AlPS₃Se (P1, triclinic), Co-for-Al substitution (Co(Al)), 1 out of 6 by HSE → substitutional energy 2.21 eV
AuPtCa₂ (Amm2, orthorhombic), La-for-Ca substitution (La(Ca)) (next to 4 Au and 3 Pt), 1 out of 12 by GGA-PBEsol → substitutional energy -0.38 eV
Zr₅Te₄ (I4/m, tetragonal), vanadium-for-Zr substitution (12-fold site), 1 out of 15 by GGA-PBEsol → substitutional energy 1.19 eV
AlGa₂B₂As₅ (Cm, monoclinic), Te-for-B substitution (Te(B)) (site 1 of 2), 1 out of 12 by GGA-PBEsol (remark: doubtful) → substitutional energy 2.04 eV
CaGeO3 wollastonite (P-1), Cd substituting for Ge (site 2 of 3), 1 in 6 by GGA-PBEsol → substitutional energy 6.65 eV
potassium vanadium antimonide (P6/mmm, hexagonal), Ga-for-Sb substitution (Ga(Sb)) (6-fold site), 1 out of 15 by r2SCAN+rVV10 (remark: doubtful: it includes the strain energy of another functional's geometry) → substitutional energy -0.11 eV
1T-titanium disulfide, Nb-for-Ti substitution (Nb(Ti)), 1 out of 9 by rVV10 → substitutional energy 0.89 eV
Hf₄BaS₈ (R3̄m, rhombohedral), Cl-for-S substitution (Cl(S)) (site 2 of 2), 1 out of 16 by SevenNet-0 (machine-learned potential) → substitutional energy 0.46 eV
Ta₂Hf₅C₇ (C2/m, monoclinic), B-for-C substitution (B(C)) (site 4 of 4), 1 out of 21 by GGA-PBEsol → substitutional energy 1.05 eV
TaRu2In (P4/mmm), Zn substituting for In, 1 in 8 by r2SCAN+rVV10 → substitutional energy -0.23 eV
SnHf₂S₄Se₂ (P3m1, trigonal), As-for-S substitution (As(S)) (site 4 of 4), 1 out of 16 by DFT-LDA (remark: doubtful: it includes the strain energy of another functional's geometry) → substitutional energy 2.67 eV
chromium gallium carbide MAX phase, Co-for-Cr substitution (Co(Cr)), 1 out of 16 by MACE-MPA-0 (machine-learned potential) → substitutional energy 0.48 eV